First-principles data

Calculations on the etch step (*Si)2SiCl2 → the surface without it + SiCl2(g) (SiCl2 leaving; once the site has reacted with 1 HCl) on Si(111) with one H on each top Si atom (1.15 nm² surface cell) with r2SCAN+rVV10 (remark: this method missed its lab check on barriers; the saddle may be that of another motion) yield an E<sub>a</sub> of 2.84 eV, a barrier for the reverse step, starting from the adsorbed products of 0.16 eV and an overall barrier including desorption (largest rise from any state to a later one) of 3.17 eV. With r2SCAN meta-GGA, we obtain for a Zn atom (bonded to 4 O; 3.46 Å from the defect) at an O vacancy holding one H (charge -1; as H on metal; the missing O was bonded to 1 In, 1 Ga and 2 Zn; nearest metals Ga at 1.9 Å, Zn at 2.0 Å, Zn at 2.3 Å, In at 2.9 Å and Zn at 3.5 Å) in amorphous mixed oxide of indium, gallium and zinc in the atomic proportions 1:3:6 (remark: not checked against measurements; a learned potential made the glass; it may ionize in a larger cell; metals trap two of the electrons, and in HSE06 such forms are almost never as stable as charge +1; without the cell's charged background, about 0.2 eV higher per unit of positive charge; with the core hole its sign may differ) an initial-state contribution to the Zn 1s binding energy shift from the average over Zn atoms in the defect-free film of 0.20 eV and a defect-induced initial-state shift in the Zn 1s binding energy of the same atom of 0.10 eV.